HSE06 on r2SCAN geometries run on amorphous InGaZnO₄ with a low mass density of 5.53 g cm⁻³, O atom (bonded to 1 In and 2 Ga; 3.03 Å from the defect) at an O vacancy (charge 0; the missing O was bonded to 2 In and 2 Zn; nearest metals In at 1.6 Å, In at 1.9 Å, Zn at 2.4 Å, Zn at 3.1 Å and Ga at 3.6 Å) (remark: such values missed their lab check; a learned potential made the glass) finished: C_Q(¹⁷O) = 6.21 MHz